First-principles data

Compound; Space group; Theory; Result
rhombohedral SnZnO3; R32; MACE-MPA-0 (machine-learned potential); "elastic constant C44 46.28 GPa; Poisson's ratio (Hill average) 0.357; longitudinal speed of sound in a polycrystal 5.859 km/s; transverse speed of sound in a polycrystal 2.765 km/s; elastic Debye temperature 406.4 K"
trigonal Al2GaP2Sb; P3m1; DFT (LDA); "elastic constant C44 33.74 GPa; Poisson's ratio (Hill average) 0.277; Vickers hardness (empirical estimate) 5.728 GPa; longitudinal speed of sound in a polycrystal 5.726 km/s; transverse speed of sound in a polycrystal 3.179 km/s; elastic Debye temperature 372.5 K"
trigonal Nb2TaTiN4; P3m1; PET-MAD-S 1.6 (machine-learned potential); "elastic constant C44 175.9 GPa; Poisson's ratio (Hill average) 0.195; longitudinal speed of sound in a polycrystal 7.304 km/s; transverse speed of sound in a polycrystal 4.498 km/s; elastic Debye temperature 677.8 K"
rhombohedral ZnGeN2; R3m; DFT-PBE; elastic constant C44 68.26 GPa
trigonal Cd2BaSb2; P-3m1; PET-OMat-S (machine-learned potential); elastic constant C44 10.97 GPa
rhombohedral Cr3TiO6; R3; MACE-MPA-0 (machine-learned potential); elastic constant C44 60.92 GPa
tetragonal Al4PAs2Sb; I-42m; GFN1-xTB (tight binding); "elastic constant C44 40.86 GPa; Poisson's ratio (Hill average) 0.320; Vickers hardness (empirical estimate) 4.358 GPa; longitudinal speed of sound in a polycrystal 5.334 km/s; transverse speed of sound in a polycrystal 2.747 km/s; elastic Debye temperature 325.5 K"
wurtzite AlP; -; PET-MAD-S 1.6 (machine-learned potential); elastic constant C44 39.80 GPa